Calculated properties

Calculations on one H2O molecule in amorphous SiO2 structure of typical density obtained via bond-switching moves (saddle point at a single cell's diffusion bottleneck, in an Si8O8 ring, centered 1.98 Å from the closest atom of the guest-free glass, closest contact d(H–O) = 1.60 Å) with r2SCAN+rVV10 (remark: the glass is a bond-switching model) yield a 7th highest harmonic frequency from the guest-only partial Hessian of 370 1/cm and a 8th highest harmonic frequency from the guest-only partial Hessian of 240 1/cm.
Calculations on gaseous GeMeF3 (name: trifluoro(methyl)germane) with CCSD(T)//ωB97X-D3(BJ) (remark: not checked against measurements) yield a vertical ionisation energy (VIE) of 13.31 eV, an adiabatic IE of 12.04 eV, an electron affinity (adiabatic) of 0.25 eV and a vertical electron detachment energy of the anion of 2.70 eV.
Calculations on the reaction butanal → C4H7O* + H* (by C-H scission, with the H going to the surface's N) on TiN (100), bare (cell footprint 1.16 nm²) with r2SCAN+rVV10 (remark: not checked against measurements) yield an E(adsorbed products) − E(separated reactants) of -0.81 eV.
Calculations on MgO in the rock-salt structure with Be occupying 4 of the 16 Mg sites in the cell (coherent (001) epilayer on NbN, single SQS cell with P1 symmetry) with DFT (LDA) (remark: not checked against measurements; the rock-salt cell is far from its ideal form) yield an energy of the strained cell relative to the stress-free cell of 57.6 meV per formula unit, a mean in-plane stress σ∥ (tension positive) of 3.6 GPa and an applied biaxial strain (positive for tension) of 5.70 %.
Calculations on randomly placed H atoms on C sites in TaC [Fm-3m] (2.9 per 100 lattice sites, or 6% of the C sites) with DFT-PBEsol yield a D_calc of 14.6 g cm⁻³ and a ΔV/V0 vs. the defect-free crystal with equal site count (uncertainty ≥ 0.5 percentage points) of -0.4 %.
With rev-vdW-DF2 with HSE06 band edges, we obtain for interstitial Mo (Mo_i) in AlN (aluminum nitride) (using elemental reference phases for the atomic chemical potentials) (remark: a lower state may be missing; not checked against measurements) a ΔHf (EF = E_VBM + Eg/2) of 9.09 eV and a favored charge state for the Fermi level at the gap center of 1 e.
With LAK on r2SCAN geometries, we obtain for a Ga atom (neighbours O at 1.90, 1.90, 1.94, 1.95 and 2.00 Å; nearest metal Ga at 2.98 Å; 4.97 Å from the defect) at an O vacancy (charge +1; the missing O was bonded to 1 Ga and 2 Zn; nearest metals Ga at 1.9 Å, Zn at 2.3 Å, Zn at 2.5 Å, Ga at 3.3 Å and Ga at 3.5 Å) in amorphous Ga-Zn oxide (Ga:Zn = 5:1) (remark: not checked against measurements; a learned potential made the glass; the isotropic part lacks core polarization; this form is never the stable one in HSE06) an A_iso(⁶⁹Ga) of 72.7 MHz, a principal hyperfine parameter Aii(⁶⁹Ga), smallest by absolute value of 70.1 MHz, a ⁶⁹Ga HFC tensor principal value of intermediate magnitude of 70.3 MHz and a ⁶⁹Ga HFC tensor principal value of greatest magnitude of 77.6 MHz.
With r2SCAN+rVV10, we obtain for (0001)-oriented α-Al2O3 with 15.3 HF/nm² adsorbed on a previously adsorbate-free surface (simulation cell with a 1.37 nm² cross-section parallel to the surface) (remark: a rebuilt layer, which a real surface needn't reach) an average Bader atomic charge before the modification, for lifted surface Al bonded to 3 of the added F of 2.59 e, a mean Bader charge of lifted surface Al bonded to 3 F from the added atoms, after modification of 2.62 e, a mean intact Al–O back-bond length prior to modification for a raised surface Al atom that binds 3 added F of 1.798 angstrom and a mean intact Al–O back-bond length after modification for a raised surface Al atom bound to 3 added F of 1.843 angstrom.
With r2SCAN+rVV10, we obtain for one N2 molecule in hydrogenated a-SiCN containing 39 atom % H (Si36N22C28H54 supercell) (at the minimum-energy site of one simulation cell, centre 2.17 Å from the closest atom of the guest-free glass, closest contact N···H = 2.57 Å) (remark: not checked against measurements; the glass is a bond-switching model) an energy of solution from the gas phase (negative if energetically favourable) of -0.16 eV and a zero-point correction to the dissolution energy of 0.03 eV.
Calculations on N on O's site in amorphous InGaZnO4 (at an O site originally bonded to Zn at 1.91 Å, In at 2.16 Å, In at 2.16 Å, In at 2.29 Å) with DD-PBE0 (remark: a learned potential made the glass; not checked against measurements, and a related check on crystals missed; a single hole may be bound too weakly; one site in one model) yield a correlation energy U including structural relaxation of 0.38 eV.
Calculations on AlH(CH3) adsorbed on Al/Ni-terminated NiAl(110) precovered with 8.5 CO per nm² (0.94 nm² cell) with rev-vdW-DF2 (remark: this method missed its lab check on clean surfaces; the layer rearranges into a higher form than its reference, and a lower one may exist; it binds differently on the clean surface) yield an adsorption energy difference from the bare surface (positive if weaker) of 0.61 eV.
With DFT-HSE06, we obtain for interstitial Mg in zinc-blende GeSi [F-43m] (ordered model, charge +2) a Mg–Si interatomic distance (4 closest Si neighbours) of 2.54 angstrom, a Mg–Si stretching force constant for the 4 nearest Si neighbors of 4.6 eV/Å², a Mg–Ge interatomic distance (6 closest Ge neighbours) of 2.83 angstrom and a Mg–Ge stretching force constant for the 6 nearest Ge neighbors of 1.9 eV/Å².